Simulation summary

1. gaseous GaEt2, name: diethylgallium: ωB97X-D3(BJ) Ga–C distance (center to ligand) 2.001 Å, C-Ga-C bond angle 118 degrees
2. insertion reaction Ga(CH$_3$)$_3$ + SiCl$_2$ → Ga(SiCl$_2$CH$_3$)(CH$_3$)$_2$ in the gas phase: ωB97X-D3(BJ) r(Ga–C) of the reacting bond in the first reactant 1.97 Å, Mayer bond order (MBO) of the reactive Ga–C bond in the first reactant 1.03, Ga partial charge in the first reactant (Hirshfeld scheme) 0.52 e
3. gaseous GaMe2(dmae), name: (2-dimethylaminoethoxo)dimethylgallium: ωB97X-D3(BJ) Ga–C distance (center to ligand) 1.976 Å, R_Ga–O 1.864 Å, R_Ga–N 2.140 Å, C-Ga-C bond angle 122 degrees, minimum bond angle θ(C–Ga–N) 105 degrees, ∠(C–Ga–N)_max 107 degrees
4. gaseous GaMe3(SMe2), name: (dimethyl sulfide)trimethylgallium: ωB97X-D3(BJ) Ga–C distance (center to ligand) 1.987 Å, R_Ga–S 2.527 Å, smallest carbon–gallium–carbon angle 117 degrees, largest C–Ga–C bond angle 119 degrees, minimum bond angle θ(C–Ga–S) 97 degrees, ∠(C–Ga–S)_max 100 degrees
5. gaseous GaMe(AsH3)⁺, doublet, cation of: (arsine)(methyl)gallium: ωB97X-D3(BJ) R_Ga–C 1.975 Å, R_Ga–As 2.617 Å, As–Ga–C angle 111 degrees
6. gaseous GaMe2F⁻, doublet, anion of: fluorodimethylgallium: ωB97X-D3(BJ) Ga–C distance (center to ligand) 2.030 Å, R_Ga–F 1.863 Å, C-Ga-C bond angle 114 degrees, C–Ga–F angle 105 degrees
7. gaseous GaMe3(thf), thf: tetrahydrofuran: PBE0-D3(BJ) R(Ga-C), central atom-ligand 1.984 Å, R(Ga-O), central atom-ligand 2.189 Å, partial charge on the central Ga from IAO population analysis 0.87 e, q(Ga) of the central atom from Bader analysis 1.39 e
8. intermediate complex in the ligand exchange Ga(CH$_3$)$_3$ + AlH$_3$ → GaH(CH$_3$)$_2$ + AlH$_2$(CH$_3$) in the gas phase, spin multiplicity 1, containing both the breaking and the forming bonds: ωB97X-D3(BJ) d(Ga–C) for the bond broken by the reaction 2.23 Å, Mayer bond order of the Ga–C bond broken in the reaction 0.47, d(Al–H) for the bond broken by the reaction 1.73 Å, Mayer bond order of the Al–H bond broken in the reaction 0.47, Ga–H separation for the bond created by the reaction 1.74 Å, Ga–H Mayer BO (bond made in the reaction) 0.44
9. gaseous Ga(CF3)2⁺, singlet, cation of: bis(trifluoromethyl)gallium: ωB97X-D3(BJ) Ga–C distance (center to ligand) 2.046 Å, C-Ga-C bond angle 180 degrees
10. gaseous Ga(CH2Ph)Cl2⁺, doublet, cation of: (benzyl)dichlorogallium: ωB97X-D3(BJ) Ga–C distance (center to ligand) 2.066 Å, Ga–Cl distance (center to ligand) 2.088 Å, C–Ga–Cl angle 115 degrees, Cl-Ga-Cl bond angle 130 degrees
11. insertion reaction Ga(CH$_3$)$_3$ + SiF$_2$ → Ga(SiF$_2$CH$_3$)(CH$_3$)$_2$ in the gas phase: ωB97X-D3(BJ) r(Ga–C) of the reacting bond in the first reactant 1.97 Å, Mayer bond order (MBO) of the reactive Ga–C bond in the first reactant 1.03, Ga partial charge in the first reactant (Hirshfeld scheme) 0.52 e
12. gaseous Ga(CH2SiMe3)Cl2⁺, doublet, cation of: dichloro(trimethylsilylmethyl)gallium: ωB97X-D3(BJ) Ga–C distance (center to ligand) 2.156 Å, Ga–Cl distance (center to ligand) 2.088 Å, minimum bond angle θ(C–Ga–Cl) 107 degrees, ∠(C–Ga–Cl)_max 108 degrees, Cl-Ga-Cl bond angle 134 degrees
13. gaseous GaEt3, name: triethylgallium (TEGa): ωB97X-D3(BJ) Ga–C distance (center to ligand) 1.978 Å, C-Ga-C bond angle 120 degrees
14. gaseous GaMe(OH2), name: aqua(methyl)gallium: ωB97X-D3(BJ) R_Ga–C 2.049 Å, R_Ga–O 2.492 Å, C–Ga–O angle 82 degrees
15. gaseous GaMe2(NiPr2)⁺, doublet, cation of: (diisopropylamido)dimethylgallium: ωB97X-D3(BJ) Ga–C distance (center to ligand) 1.938 Å, R_Ga–N 2.005 Å, C-Ga-C bond angle 140 degrees, C–Ga–N angle 110 degrees
16. gaseous GaMe2I⁺, doublet, cation of: iododimethylgallium: ωB97X-D3(BJ) Ga–C distance (center to ligand) 1.927 Å, R_Ga–I 2.746 Å, C-Ga-C bond angle 155 degrees, minimum bond angle θ(C–Ga–I) 102 degrees, ∠(C–Ga–I)_max 103 degrees
17. gaseous GaMe3(PH3): PBE0-D3(BJ) R(Ga-C), central atom-ligand 1.980 Å, R(Ga-P), central atom-ligand 2.641 Å, partial charge on the central Ga from IAO population analysis 0.74 e, q(Ga) of the central atom from Bader analysis 1.29 e
18. gaseous GaEt3(OMe2): PBE0-D3(BJ) R(Ga-C), central atom-ligand 1.986 Å, R(Ga-O), central atom-ligand 2.230 Å, partial charge on the central Ga from IAO population analysis 0.81 e, q(Ga) of the central atom from Bader analysis 1.36 e
19. gas-phase reaction Ga(C$_2$H$_5$)$_3$ + HCl → Ga(C$_2$H$_5$)$_2$Cl + C$_2$H$_6$: ωB97X-D3(BJ) r(Ga–C) of the reacting bond in the first reactant 1.98 Å, Mayer bond order (MBO) of the reactive Ga–C bond in the first reactant 1.01, Ga partial charge in the first reactant (Hirshfeld scheme) 0.50 e, length of the reacting H–Cl bond in the second reactant 1.28 Å, MBO of the reacting H–Cl bond in reactant 2 0.99
20. gaseous GaMe(NH2)2, name: diamido(methyl)gallium: ωB97X-D3(BJ) R_Ga–C 1.957 Å, Ga–N distance (center to ligand) 1.823 Å, C–Ga–N angle 122 degrees, N-Ga-N bond angle 116 degrees
21. gas-phase reaction Ga(CH$_3$)$_3$ + HI → Ga(CH$_3$)$_2$I + CH$_4$: ωB97X-D3(BJ) r(Ga–C) of the reacting bond in the first reactant 1.97 Å, Mayer bond order (MBO) of the reactive Ga–C bond in the first reactant 1.03, Ga partial charge in the first reactant (Hirshfeld scheme) 0.52 e, length of the reacting H–I bond in the second reactant 1.61 Å, MBO of the reacting H–I bond in reactant 2 0.99
22. gaseous GaMeI, name: iodo(methyl)gallium: ωB97X-D3(BJ) R_Ga–C 1.993 Å, R_Ga–I 2.505 Å, C–Ga–I angle 116 degrees
23. exit-channel complex of the gas-phase Ga(C$_2$H$_5$)$_3$ + AlH$_3$ → GaH(C$_2$H$_5$)$_2$ + AlH$_2$(C$_2$H$_5$) ligand exchange, S = 0: ωB97X-D3(BJ) d(Ga–C) for the bond broken by the reaction 3.80 Å, Mayer bond order of the Ga–C bond broken in the reaction 0.00, d(Al–H) for the bond broken by the reaction 1.74 Å, Mayer bond order of the Al–H bond broken in the reaction 0.51, Ga–H separation for the bond created by the reaction 1.77 Å, Ga–H Mayer BO (bond made in the reaction) 0.44
24. gaseous GaMe(NHMe)⁺, singlet, cation of: methyl(methylamido)gallium: ωB97X-D3(BJ) Ga–C distance (center to ligand) 1.902 Å, R_Ga–N 1.747 Å, C–Ga–N angle 179 degrees
25. gaseous GaMe(OiPr)⁺, singlet, cation of: isopropoxo(methyl)gallium: ωB97X-D3(BJ) Ga–C distance (center to ligand) 1.904 Å, R_Ga–O 1.705 Å, C–Ga–O angle 173 degrees
26. gaseous GaMe2Cl⁻, doublet, anion of: chlorodimethylgallium: ωB97X-D3(BJ) Ga–C distance (center to ligand) 2.025 Å, R_Ga–Cl 2.327 Å, C-Ga-C bond angle 114 degrees, C–Ga–Cl angle 104 degrees
27. gaseous [GaMe2(OAc)]2: PBE0-D3(BJ) R(Ga-C), central atom-ligand 1.954 Å, R(Ga-O), central atom-ligand 1.970 Å, partial charge on the central Ga from IAO population analysis 1.00 e, q(Ga) of the central atom from Bader analysis 1.57 e, r(M···M) between the two central atoms 4.315 Å
28. gaseous GaMe2(O2CH), name: (formato)dimethylgallium: ωB97X-D3(BJ) Ga–C distance (center to ligand) 1.952 Å, Ga–O distance (center to ligand) 2.055 Å, C-Ga-C bond angle 134 degrees, C–Ga–O angle 109 degrees, O-Ga-O bond angle 64 degrees
29. gaseous GaMe2(NHtBu)⁻, doublet, anion of: (tert-butylamido)dimethylgallium: ωB97X-D3(BJ) (remark: the ion is at best metastable) Ga–C distance (center to ligand) 2.031 Å, R_Ga–N 1.944 Å, C-Ga-C bond angle 112 degrees, minimum bond angle θ(C–Ga–N) 103 degrees, ∠(C–Ga–N)_max 111 degrees
30. gaseous [GaMe2F]2: PBE0-D3(BJ) R(Ga-C), central atom-ligand 1.940 Å, R(Ga-F), central atom-ligand 1.954 Å, partial charge on the central Ga from IAO population analysis 1.10 e, q(Ga) of the central atom from Bader analysis 1.57 e, r(M···M) between the two central atoms 2.999 Å